Calculations on Os migration by the interstitial mechanism in MoN (Pnma) (axes b < c < a) with r2SCAN meta-GGA (remark: not checked against measurements; the perfect host can distort, which makes this less sure) yield a migration barrier (along [010]) of 2.95 eV, a migration barrier (within the (100) plane) of 3.16 eV, a migration barrier (in all three dimensions) of 3.23 eV and a solution energy at the highest saddle (against bulk Os) of 11.35 eV. Calculations on vacancy-assisted Ge migration in TiTaN2 (No. 141) (ordered compound, not a random alloy, X_N–V_N pair (X = migrating atom)) with r2SCAN meta-GGA (remark: not checked against measurements; activation energies built on it missed their lab check) yield a migration barrier (within the (001) plane) of 2.66 eV, a upper bound on the migration barrier (in all three dimensions) of 2.86 eV and a top of the highest hop in which the guest moves (above the lowest guest-vacancy pair) of 2.66 eV. Calculations on diffusion of the interstitial F in bulk fluorite CoSi2 with DFT (PBEsol) (remark: not checked against measurements; some host atoms leave their sites in the lowest form) yield a migration barrier of 1.47 eV. With PBEsol on r2SCAN geometries, we obtain for vacancy-assisted Hf migration in zirconium disilicide (No. 63) (Zr-site substitution with a V_Zr partner, c < a < b setting) (remark: not checked against measurements; activation energies built on it missed their lab check) a migration barrier (within the (010) plane) of 5.54 eV, a upper bound on the migration barrier (in all three dimensions) of 6.11 eV and a top of the highest hop in which the guest moves (above the lowest guest-vacancy pair) of 5.43 eV. Calculations on diffusion of the interstitial C along the (103)[010] symmetric tilt grain boundary in C11b WSi2 with DFT (PBEsol) (remark: not checked against measurements) yield a migration barrier (along [010]) of 2.23 eV, a migration barrier (along [-301]) of 2.92 eV, a migration barrier in the easiest direction minus the bulk's of 1.31 eV and a migration barrier in the easiest direction minus the bulk's, plus the segregation energy of -1.32 eV. With DFT (PBEsol), we obtain for Hf_Si-V_Si pair in hafnium disilicide (No. 63) (remark: the same calculation in r2SCAN missed its lab check on diffusion in compounds; the path runs obliquely to this direction) a migration barrier (along a) of 1.61 eV, an activation energy of diffusion, formation plus migration (along a, stoichiometric crystal at 300 °C) of 5.46 eV and a migration barrier counted from the lowest metastable state on its path (along a) of 1.22 eV. With DD-r2SCAN, we obtain for B diffusing interstitially in cubic zinc sulfide (path: the lowest for long-range travel, charge +3) (remark: not checked against measurements) a migration barrier of 1.26 eV. With optB86b-vdW on r2SCAN geometries, we obtain for vacancy-assisted Cd migration in tungsten carbide (No. 187) (C-site substitutional–vacancy pair, vacancy also on the C site) (remark: not checked against measurements; an upper bound; activation energies built on it missed their lab check) a migration barrier (within the (001) plane) of 3.06 eV, a upper bound on the migration barrier (in all three dimensions) of 4.89 eV and a top of the highest hop in which the guest moves (above the lowest guest-vacancy pair) of 1.74 eV. Calculations on vacancy-assisted Ta migration in molybdenum phosphide (No. 187) (Mo-site substitutional–vacancy pair, vacancy also on the Mo site) with optB86b-vdW on r2SCAN geometries (remark: not checked against measurements; a structure wasn't relaxed in its final electronic state; activation energies built on it missed their lab check) yield a migration barrier (within the (001) plane) of 4.09 eV, a upper bound on the migration barrier (in all three dimensions) of 5.82 eV and a top of the highest hop in which the guest moves (above the lowest guest-vacancy pair) of 4.07 eV. Calculations on vacancy-assisted Os migration in zirconium carbide (No. 225) (Zr-site substitutional–vacancy pair, vacancy also on the Zr site) with r2SCAN meta-GGA (remark: not checked against measurements; a lower path may be missing; activation energies built on it missed their lab check) yield a migration barrier (in all three dimensions) of 5.12 eV and a top of the highest hop in which the guest moves (above the lowest guest-vacancy pair) of 4.85 eV. With r2SCAN meta-GGA, we obtain for vacancy-assisted Ni migration in hafnium diboride (No. 191) (Hf-site substitutional–vacancy pair, vacancy also on the Hf site) (remark: not checked against measurements; a lower path may be missing; activation energies built on it missed their lab check) a migration barrier (within the (001) plane) of 4.30 eV and a top of the highest hop in which the guest moves (above the lowest guest-vacancy pair) of 4.30 eV. Calculations on Be diffusing interstitially in trimolybdenum silicide (No. 223) with optB86b-vdW on r2SCAN geometries (remark: not checked against measurements) yield a migration barrier (in all three dimensions) of 0.07 eV and a solution energy at the highest saddle (against bulk Be) of 4.42 eV. With PBEsol on r2SCAN geometries, we obtain for Cr migration by the vacancy mechanism in NbB2 (P6/mmm) (on Nb's site, paired with a vacancy of Nb) (remark: not checked against measurements; activation energies built on it missed their lab check) a migration barrier (within the (001) plane) of 5.45 eV, a upper bound on the migration barrier (in all three dimensions) of 8.42 eV and a top of the highest hop in which the guest moves (above the lowest guest-vacancy pair) of 3.14 eV. Calculations on Pd migration by the vacancy mechanism in Ta2AlC (P63/mmc) (on Al's site, paired with a vacancy of Al) with optB86b-vdW on r2SCAN geometries (remark: not checked against measurements; activation energies built on it missed their lab check) yield a migration barrier (within the (001) plane) of 0.67 eV and a top of the highest hop in which the guest moves (above the lowest guest-vacancy pair) of 0.67 eV. With PBEsol on r2SCAN geometries, we obtain for vacancy-assisted Sn migration in IrAl (No. 221) (Al-site substitutional–vacancy pair, vacancy also on the Al site) (remark: not checked against measurements; an upper bound; activation energies built on it missed their lab check) a migration barrier (in all three dimensions) of 2.22 eV and a top of the highest hop in which the guest moves (above the lowest guest-vacancy pair) of 2.09 eV. Calculations on diffusion of the N vacancy along the Σ5 (310)[001] symmetric tilt grain boundary in rock-salt ZrN with r2SCAN meta-GGA (remark: not checked against measurements; the host has moments that may be an artifact) yield a migration barrier (along [001]) of 2.11 eV, a migration barrier (along [1-30]) of 2.42 eV, a migration barrier in the easiest direction minus the bulk's of -1.39 eV and a migration barrier in the easiest direction minus the bulk's, plus the segregation energy of -1.70 eV. Calculations on Ge migration by the interstitial mechanism in Ta4N3 (I4/mmm) (vacancy-ordered rock-salt structure) with optB86b-vdW on r2SCAN geometries (remark: not checked against measurements; a lower path may be missing) yield a migration barrier (within the (001) plane) of 4.68 eV, a upper bound on the migration barrier (in all three dimensions) of 5.76 eV and a solution energy at the highest saddle (against bulk Ge) of 8.86 eV. With r2SCAN meta-GGA, we obtain for Nb diffusing interstitially in tantalum carbide (No. 225) (remark: not checked against measurements) a migration barrier (in all three dimensions) of 0.37 eV and a solution energy at the highest saddle (against bulk Nb) of 12.20 eV. With r2SCAN meta-GGA, we obtain for vacancy-assisted Bi migration in hafnium nitride (No. 225) (N-site substitutional–vacancy pair, vacancy also on the N site) (remark: not checked against measurements; activation energies built on it missed their lab check) a migration barrier (in all three dimensions) of 3.16 eV and a top of the highest hop in which the guest moves (above the lowest guest-vacancy pair) of 3.01 eV. With RPBE on r2SCAN geometries, we obtain for vacancy-assisted Mn migration in titanium diboride (No. 191) (Ti-site substitutional–vacancy pair, vacancy also on the Ti site) (remark: not checked against measurements; activation energies built on it missed their lab check) a migration barrier (within the (001) plane) of 5.28 eV, a upper bound on the migration barrier (in all three dimensions) of 8.31 eV and a top of the highest hop in which the guest moves (above the lowest guest-vacancy pair) of 3.35 eV. With PBEsol on r2SCAN geometries, we obtain for Cd migration by the interstitial mechanism in Ti2CN (I41/amd) (an ordered alloy) (remark: not checked against measurements) a migration barrier (along [100]) of 2.15 eV, a migration barrier (in all three dimensions) of 2.47 eV, a solution energy at the highest saddle (against bulk Cd) of 13.73 eV, an energy of the true interstitial above the lowest form, where it takes a host atom's site of 1.34 eV and a migration barrier as a true interstitial, never resting on a host atom's site of 0.81 eV. With r2SCAN meta-GGA, we obtain for vacancy-assisted Os migration in palladium silicide (No. 189) (Pd-site substitutional–vacancy pair, vacancy also on the Pd site) (remark: not checked against measurements; activation energies built on it missed their lab check) a migration barrier (along [001]) of 1.52 eV, a upper bound on the migration barrier (in all three dimensions) of 1.86 eV and a top of the highest hop in which the guest moves (above the lowest guest-vacancy pair) of 1.52 eV. Calculations on vacancy-assisted Zr migration in tungsten (No. 223) (W-site substitutional–vacancy pair, vacancy also on the W site) with RPBE on r2SCAN geometries (remark: not checked against measurements) yield a migration barrier (along [100]) of 3.62 eV, a upper bound on the migration barrier (in all three dimensions) of 3.80 eV, a top of the highest hop in which the guest moves (above the lowest guest-vacancy pair) of 0.18 eV and a solute-vacancy binding energy (positive if they attract) of 0.70 eV. Calculations on vacancy-assisted Hf migration in silver (No. 225) (Ag-site substitutional–vacancy pair, vacancy also on the Ag site) with RPBE on r2SCAN geometries (remark: not checked against measurements) yield a migration barrier (in all three dimensions) of 0.94 eV, a top of the highest hop in which the guest moves (above the lowest guest-vacancy pair) of 0.94 eV and a solute-vacancy binding energy (positive if they attract) of 0.03 eV.